DFT results

According to HSE06, a La substitutional on B (La_{B}) in cubic BAs (remark: not converged with the cell's size; less sure for a partly filled d or f shell) has a transition level above valence band (+1/0) of 0.37 eV and a transition level below conduction band (+1/0) of 1.46 eV.
According to r²SCAN+rVV10 with spin–orbit coupling, Nb_Hf in free-standing monolayer 1T-HfSe2 (remark: such values missed their lab check) has a transition level above valence band (+1/0) of 0.08 eV, a transition level below conduction band (+1/0) of 0.70 eV, a transition level relative to the vacuum level (+1/0) of -5.63 eV, a transition level above valence band (0/-1) of 0.55 eV, a transition level below conduction band (0/-1) of 0.23 eV and a transition level relative to the vacuum level (0/-1) of -5.16 eV.
According to r²SCAN+rVV10 with spin–orbit coupling, In adatom on a freestanding 2H-MoSe2 monolayer (remark: such values missed their lab check) has a transition level above valence band (+1/0) of 1.07 eV, a transition level below conduction band (+1/0) of 0.40 eV, a transition level relative to the vacuum level (+1/0) of -4.41 eV, a transition level above valence band (0/-1) of 1.94 eV, a transition level below conduction band (0/-1) of -0.47 eV and a transition level relative to the vacuum level (0/-1) of -3.54 eV.
According to DD-RSH-CAM, a Co substitutional on Ba (Co_{Ba}) in tetragonal BaTiO3 (remark: the perfect host is probably unstable at 0 K; less sure for a partly filled d or f shell; this method missed its lab check) has a transition level above valence band (+1/0) of 1.48 eV, a transition level below conduction band (+1/0) of 2.87 eV, a transition level above valence band (0/-1) of 3.72 eV and a transition level below conduction band (0/-1) of 0.63 eV.
At the DD-RSH-CAM level, a Ta substitutional on Al (Ta_{Al}) in YAl3N4 (#8) (atomically ordered alloy, substitution at the 2a Wyckoff site, 4 neighbouring N atoms, average site–N distance 1.95 Å) (remark: spin-orbit coupling matters here, and is left out; less sure for a partly filled d or f shell; a charge may not be stable) shows a transition level above valence band (0/-1) of 4.19 eV and a transition level below conduction band (0/-1) of 0.08 eV.
According to r²SCAN with HSE06 band edges, a Re substitutional on Hf (Re_{Hf}) in m-HfO2 (remark: spin-orbit coupling matters here, and is left out; less sure for a partly filled d or f shell; the host's gap may be too narrow) has a transition level above valence band (+3/+2) of 1.24 eV, a transition level below conduction band (+3/+2) of 4.45 eV, a transition level above valence band (+2/+1) of 1.83 eV, a transition level below conduction band (+2/+1) of 3.86 eV, a transition level above valence band (+1/0) of 2.93 eV and a transition level below conduction band (+1/0) of 2.76 eV.
According to r2SCAN, P on O's site in alpha-quartz SiO2 (P3221) (net spin 1 μB at charge +2 and 2 μB at charge +1, in a metastable form at charge +1) (remark: it has rearranged away from the named sites; this method missed its lab check) has a transition level above valence band (+2/+1) of 1.34 eV and a transition level below conduction band (+2/+1) of 5.27 eV.
According to HSE06, Cr in an interstitial position (Cr_{i}) in rhombohedral MoS2 (remark: a lower state may be missing; a less sure level; less sure for a partly filled d or f shell; this method missed its lab check) has a transition level above valence band (+2/+1) of 0.34 eV and a transition level below conduction band (+2/+1) of 1.00 eV.